Pd₆InPb intermetallic (No. 225)
functional: DFT (r2SCAN)
calculated band gap: 0.0 eV

Lu₄In₂O₉ (lutetium indium oxide) (No. 12)
functional: hybrid DFT (HSE06)
calculated band gap: 4.3 eV

CsFeF₄ (cesium iron fluoride) (No. 123), element: Fe
functional: r²SCAN+U+V (U and V by linear response)
largest moment of an atom by r2SCAN+U+V: 4.02 μB

CrMoO₄ (chromium molybdenum oxide) (No. 65)
functional: hybrid DFT (HSE06)
net moment: 0.0 μB/atom

tolbachite (CuCl₂) (No. 12)
functional: r²SCAN+D4
density: 3.44 g/cm³
energy above competing phases: -154 meV/atom
experiment: density = 3.39 g/cm³ (293 to 298 K)

VBO₄ (No. 141), treated as non-magnetic
functional: DFT (r2SCAN)
volume: 8 Å³/atom

Sr₅CaSn₃ intermetallic (No. 44)
functional: hybrid DFT (HSE06)
calculated least direct gap: 0.92 eV

TlI (thallium iodide) (No. 63)
functional: DFT (PBE)
calculated least direct gap: 2.18 eV
experiment: band gap = 2.79 eV